Task: estimate the HSE06@PBE result for a two-dimensional (2D) nanosheet of Ga6Te3Se2S (remark: doubtful).
Answer: electron affinity (EA) 4.2 eV